formula	symmetry	functional	net moment [μB/atom]	experimental value
Ruddlesden–Popper Ca₃Mn₂O₇	Cmc2₁	r2SCAN+U	0.00	-
CrTa₂F₁₂	P-1	r2SCAN+U+rVV10	0.27	-
Sr₂Fe₃O₃Se₂	Pbam	DFT-r2SCAN	0.00	-
Sr3CrTi2O9	C2/m	r2SCAN+U	0.00	-
chromium sesquioxide	R-3c	r2SCAN+U	0.00	-
LuRu3O9	P21/m	DFT-r2SCAN	0.00	-
V₅Ge₃B	P6₃/mcm	DFT-r2SCAN	0.00	-
Sr₂CaPtO₆	P2₁/c	DFT-r2SCAN	0.20	-
GaCrO₃	C2/c	r2SCAN+U	0.00	-
Ba₃FeNb₂O₉	C2/m	r2SCAN+U	0.00	-
SrV(PO₄)₂	C2/m	r2SCAN+U	0.00	-
MgZnFe4O8	R3m	r2SCAN+U	0.71	Mg0.5Zn0.5Fe2O4 (alloy, Fd-3m): saturation moment per atom 0.7 μB
strontium nickel molybdate	I4/m	r2SCAN+U	0.00	-
Nb₄VO₁₂	P1	r2SCAN+U	0.06	-
MnSeO4	Pnma	r2SCAN+U	0.00	-
Sr₂LaCu₂GaO₇	Ima2	DFT-r2SCAN	0.00	-